Simulation summary

- GeBiSb3Te7 in P3m1: DFT (LDA) (remark: doubtful: the gap is so narrow that the bands may be inverted) CBM effective mass 0.11 m_e
- YInGa2O6 in P-3m1, -3% biaxial strain in the (0001) plane: DFT-PBEsol CBM effective mass 0.29 m_e
- KBiTi2O6 in Fm-3m, at 2 GPa: DFT-r2SCAN CBM effective mass 0.31 m_e
- α-mercury(II) sulfide, -1% biaxial strain in the (0001) plane: DFT-r2SCAN CBM effective mass 0.54 m_e [observed: unstrained HgS (β, F-43m): electron mass 0.028 m_e]
- LaScSi2O7 in C2: DFT-PBE CBM effective mass 2.48 m_e
- Mg2ZrO4 in Imma, +3% uniaxial strain along [010]: DFT-PBE CBM effective mass 1.35 m_e
- ZrSn2S6 in C2/m, -1.5% biaxial strain in the (001) plane: r2SCAN+D3(BJ) CBM effective mass 0.73 m_e
- MgCdZnS3 in P3m1: WC CBM effective mass 0.18 m_e
- ordered In0.2Al0.8P0.5Sb0.5 in Cm: PBE+D3 CBM effective mass 0.38 m_e
- antifluorite dimagnesium plumbide, at 6 GPa: mBJ (remark: doubtful: the gap is so narrow that the bands may be inverted) CBM effective mass 0.25 m_e [observed: Mg2Pb (Fm-3m) at ambient pressure: electron mass 0.04 m_e]
- GaBN2 in Pmm2: vdW-DF CBM effective mass 0.52 m_e
- ZnSiCl6 in P-3: PBEsol+D3(BJ) CBM effective mass 1.28 m_e
- h-BN in P63/mmc: optB88-vdW CBM effective mass 0.52 m_e
- wurtzite AlSb in P63mc, +2.25% biaxial strain in the (0001) plane, other dimensions held: DFT (LDA) CBM effective mass 0.14 m_e [observed: unstrained AlSb (zincblende, F-43m): electron mass 0.4 m_e]
- Al3P2As in I-4m2: optB88-vdW (remark: doubtful) CBM effective mass 0.34 m_e
- B6P5N in Cm, +1.5% shear strain between [100] and [010]: GFN1-xTB (tight binding) CBM effective mass 0.72 m_e
- cubic strontium zirconium trioxide: LAK CBM effective mass 0.53 m_e
- MgZnSe2 in Cm, +1.6% biaxial strain in the (100) plane, other dimensions held: LAK CBM effective mass 0.19 m_e
- WMoO4 in P-6m2, -2% biaxial strain in the (0001) plane: MS2 CBM effective mass 0.64 m_e
- WMoO6 in Pm, +1% biaxial strain in the (001) plane: DFT (LDA) (remark: doubtful) CBM effective mass 0.81 m_e
- Pb5S2SeTe2 in R3m: rSCAN CBM effective mass 0.66 m_e
- SnHfO2S in P4/mmm, at 2 GPa: DFT-r2SCAN CBM effective mass 0.14 m_e
- Pb2HfZrO6 in Pmm2: DFT-PBEsol CBM effective mass 0.32 m_e
- K5AgS3 in P-62m, on the lattice of K5AgSe3: DFT (LDA) CBM effective mass 0.26 m_e